transition-state theory on ωB97M-V//r2SCAN+rVV10 run on amorphous SiO2 with 4.1 OH per nm², tetrakis(dimethylamido)hafnium adsorbed on a full inhibitor layer of butyl(dimethylamino)dimethylsilane (bound by SiMe2(nBu)(NMe2) + H* → SiC6H15* + C2H7N; 2.1 per nm²), less one molecule per cell,, 1.45 nm² cell (remark: not checked against measurements; one patch of a glass that a learned potential made; the slab has a lower form; with estimated vibrations) finished: molecular desorption activation energy from the local Arrhenius slope at 250 °C = 1.04 eV, log10 of the rate coefficient for molecular desorption in s⁻¹ at 150 °C = 6.7, log10 of the rate coefficient for molecular desorption in s⁻¹ at 250 °C = 9.1, log10 of the rate coefficient for molecular desorption in s⁻¹ at 350 °C = 10.7
r2SCAN-D4//ωB97X-D3(BJ) run on gaseous ScS, name: scandium monosulfide (remark: not checked against measurements) finished: IE_v = 6.51 eV, AIE = 6.52 eV, EA_vert = 1.27 eV, adiabatic electron affinity = 1.32 eV, vertical detachment energy of the anion = 1.33 eV
r2SCAN + Landauer transport run on Al solute at the (20-21)[1-210] STGB in hcp Ru, substituting for Ru, 1.39 solute atoms per nm² (remark: this method missed its lab check on pure metals' clean boundaries; may not be converged) finished: additional specific resistance due to the solute = 0.099 fΩ m², specific resistance = 0.565 fΩ m², average reflection probability R = 45.9 %, area-normalized Landauer conductance = 0.8123 ×10¹⁵ S/m²
r2SCAN on HSE06 geometries run on hexagonal La2O3 [P-3m1], vacancy of O next to a vacancy of O, charge -3, spin 3/2, on the O site with 4 La at a mean 2.39 Å and the O site with 4 La at a mean 2.39 Å, about C2h symmetry, nucleus: La with 6 O at 2.37 to 2.84 Å, 3.72 Å from the atom with the most spin, mean of 4 alike (remark: hardly checked against measurements for such a metal; the ground state is unsure; the orbital term is left out, and may be large; the isotropic part lacks core polarization) finished: isotropic HFCC for lanthanum-139 = 31.6 MHz, lanthanum-139 axial hyperfine parameter b (with A∥ = a + 2b) = -3.61 MHz
LAK + Landauer transport run on the Σ15 (5-12)[11-2] symmetric tilt grain boundary in CsCl-type IrAl (remark: the same calculation in r2SCAN missed its lab check on pure metals' clean boundaries) finished: specific resistance = 7.60 fΩ m², average reflection probability R = 68.3 %, area-normalized Landauer conductance = 0.08979 ×10¹⁵ S/m²
a collision-limit estimate on ωB97M-V//PBE0-D3(BJ) with Lindemann falloff run on the gas-phase reaction SiCl2(CH3)2 → SiCl2CH3 + CH3 (remark: not checked against measurements) finished: log10(k_max / s⁻¹) at 300 °C in 100 Pa N2, with k_max an upper bound on the rate constant = -17.4
HSE06 run on C_S + V_S (same atomic plane) in a free-standing 2H-WS2 ML (remark: not checked against measurements) finished: formation energy when neutral (from graphite and α-S) = 7.07 eV
LAK on r2SCAN geometries run on amorphous InGaZnO_x (In/Ga/Zn molar ratio 2/1/2), O atom (bonded to 2 In and 1 Ga; 3.28 Å from the defect) at an O vacancy (charge 0; the missing O was bonded to 2 In, 1 Ga and 1 Zn; nearest metals Zn at 1.5 Å, In at 1.9 Å, Ga at 2.5 Å, In at 2.6 Å and Zn at 3.1 Å) (remark: such values missed their lab check; a learned potential made the glass) finished: ¹⁷O QCC (C_Q) = 4.84 MHz
a mean-field microkinetic model on RPBE//rev-vdW-DF2 (worse than guessing on published processes) run on thermal ALD of Mo on Mo(110) from MoHCp(CO)3, then O3, doses: 10 Pa for 2 s then 100 Pa for 10 s, with 5 s purges (remark: this model missed its lab check; the model has no sink for the precursor's carbon, so any that stays limits growth; saturation is unsure, as dense layers rebuild the surface; self-limited growth, with solid Mo4O11 favoured; growth that counts as self-limited may still rise with the dose) finished: net Mo gain per ALD cycle at a substrate temperature of 300 °C = 6.3 atoms/nm²
r²SCAN run on Cu2Al3 [P-3m1, #164], substitutional Al on the Cu sublattice paired with a single Cu vacancy (remark: not checked against measurements) finished: complex binding energy for Cu vacancy and Al on Cu's site (> 0 is attractive) = 0.18 eV
HSE06 on r2SCAN geometries run on amorphous InGaZnO_x (In/Ga/Zn molar ratio 1/1/2), In atom (bonded to 5 O; 3.77 Å from the defect) at an O vacancy holding one H (charge -1; as H on metal; the missing O was bonded to 3 In and 1 Zn; nearest metals Zn at 1.9 Å, In at 2.2 Å, In at 2.6 Å, In at 3.1 Å and Zn at 3.7 Å) (remark: such values missed their lab check, which had only other elements; a learned potential made the glass; metals trap two of the electrons, and in HSE06 such forms are almost never as stable as charge +1; includes a lasting rearrangement of the glass) finished: C_Q(¹¹⁵In) = 272 MHz
rev-vdW-DF2 run on otherwise H-covered Ge(110), band of the bend of SH bonded to Ge (one mode per cell) at the reacting site after the step H2S(g) → SH* + H* (at two bonded surface atoms (bare Ge and bare Ge)), 1.4 nm² cell (remark: the product may have lower forms) finished: harmonic vibrational wavenumber ν̃ = 679 cm-1
ωB97M(2)//PBE0-D3(BJ) run on the gas-phase reaction Hf(NEtMe)(OMe)3 → HfH(OMe)3 + MeN=CHMe (remark: not checked against measurements) finished: reaction enthalpy at 298 K = 169.3 kJ mol⁻¹
LAK on r2SCAN geometries run on amorphous InGaZnO4 of low density (5.24 g/cm³), O atom (neighbours Ga at 1.98 Å (which has 5 O), In at 2.19 Å (4 O), In at 2.21 Å (5 O), In at 2.23 Å (5 O); 2.47 Å from the defect) at an O vacancy holding two H (charge 0; as two H on metals; the missing O was bonded to 2 In and 1 Ga; nearest metals Ga at 1.8 Å, In at 2.3 Å, In at 2.4 Å, Ga at 3.2 Å and Ga at 3.4 Å) (remark: such values missed their lab check; a learned potential made the glass) finished: ¹⁷O QCC (C_Q) = 1.10 MHz, asymmetry parameter of the nuclear quadrupole interaction = 0.82
transition-state theory on r2SCAN+rVV10 run on HfSiO4 in non-crystalline form, one H2O molecule, at one cell's bottleneck, in a ring of 2 Hf, 5 Si and 7 O atoms, centred 1.46 Å from the nearest atom of the undisturbed glass, closest contact H to O 1.60 Å (remark: not checked against measurements; a learned potential made the glass; may hold only below about 10^-9 Pa; for the intact gas, which may also react with the glass; a lower path may be missing; uncertain by an order of magnitude or more; a real film may be far more permeable) finished: decimal logarithm of the permeability P (mol m⁻¹ s⁻¹ Pa⁻¹) of that simulation cell in the dilute-gas limit at 25 °C = -28.7
RPBE//rev-vdW-DF2 run on CH3CH2CH2CH3 adsorbed on Al/Sc-terminated Al3Sc(111) (remark: the same calculation in rev-vdW-DF2 missed its lab check) finished: adsorption energy E_ads (negative = bound) = 0.20 eV, formation energy w.r.t. CH4(g) + H2(g) = 2.59 eV
PBE0-D3(BJ)//ωB97X-D3(BJ) run on gas-phase dissociative electron attachment e⁻ + Mo(NtBu)Me2 → MoMe2⁻ + NtBu (remark: not checked against measurements; a ground state's spin is unsure) finished: thermochemical reaction threshold ΔE(0 K) = 3.85 eV
r2SCAN + transition-state theory with a kT/h prefactor run on two-Si-backed N dangling-bond trap near Si3N4 on polar-face Al0.25Ga0.75N, 3.3 Å into the amorphous Si3N4 from interface 1, the metal face, (0001), of Al0.25Ga0.75N against Si3N4, total charge 0, reaction: N• + H2 → N-H + H (remark: one path at one site in one model; not checked against measurements) finished: log10 k_r (s⁻¹, ZPE-corrected, T = 125 °C) = 5.3, log10 k_r (s⁻¹, ZPE-corrected, T = 400 °C) = 8.6
transition-state theory on rev-vdW-DF2//r2SCAN+rVV10 run on non-crystalline Al2O3 with 7.2 surface OH groups per square nanometer, MoCl5 adsorbed on a full inhibitor layer of ethanethiol (bound by EtSH + OH* → C2H5S* + H2O; 4.5 per nm²), less one molecule per cell,, 1.11 nm² cell (remark: not checked against measurements; one patch of a glass that a learned potential made; the slab has a lower form; with estimated vibrations) finished: molecular desorption activation energy from the local Arrhenius slope at 400 °C = 1.29 eV, log10 of the rate coefficient for molecular desorption in s⁻¹ at 250 °C = 6.3, log10 of the rate coefficient for molecular desorption in s⁻¹ at 400 °C = 9.1, log10 of the rate coefficient for molecular desorption in s⁻¹ at 550 °C = 10.8
r2SCAN-D4/SMD//B3LYP-D4 with no outer waters run on the aqueous conversion of [Ni(SO4)2(H2O)4]²⁻ (octahedral, triplet, ligand bound by 2 sulfuryl O) to [Ni(SO4)2(H2O)3]²⁻ (octahedral, triplet, ligand bound by 3 sulfuryl O), balanced by liquid water; ligand, in any protonation state: sulfate (remark: not checked against measurements) finished: ΔG° at 25 °C = 10.4 kJ mol⁻¹
rev-vdW-DF2 run on orthorhombic molybdenum hexafluoride (remark: not checked against measurements; has imaginary modes) finished: Δ_fG at T = 200 °C, harmonic, referenced to Mo(s) + F2(g) at p(F2) = 1 bar = -2.261 eV atom⁻¹, Δ_fG at T = 300 °C, harmonic, referenced to Mo(s) + F2(g) at p(F2) = 1 bar = -2.199 eV atom⁻¹, Δ_fG at T = 400 °C, harmonic, referenced to Mo(s) + F2(g) at p(F2) = 1 bar = -2.139 eV atom⁻¹
r²SCAN run on titanium disilicide [Fddd, #70], C54 structure, axes b < a < c, in tension along [001], other stresses relaxed finished: deformation energy ΔE at 1% strain in tension = 1.8 meV/atom, deformation energy ΔE at 2.5% strain in tension = 10.7 meV/atom, deformation energy ΔE at 5% strain in tension = 38.9 meV/atom, deformation energy ΔE at 7.5% strain in tension = 80.0 meV/atom
r2SCAN+rVV10 run on S-substituted wurtzite ZnO(10-10) (8.9 O per nm² replaced, starting from the bare surface), reaction O(surface) + 1/2 S2(g) → S(surface) + 1/2 O2(g), 1.34 nm² cell (remark: not checked against measurements; a rebuilt layer, which a real surface needn't reach) finished: average ΔE of reaction over the coverage range from zero to the present coverage = 0.81 eV
r2SCAN ΔSCF on r2SCAN+rVV10 geometries run on pristine (010) facet of Pnma NiSi (smallest lattice constant b), Br atom (bonded to Si of the surface) of adsorbed atomic Br, coverage 0.89 per nm² (remark: its lab check passed, but had no case like this; the thin slab distorts; the surface is metastable, as it has a lower form) finished: Br 3d5/2 XPS peak position on a Fermi-referenced binding-energy scale calibrated with one measured line = 68.84 eV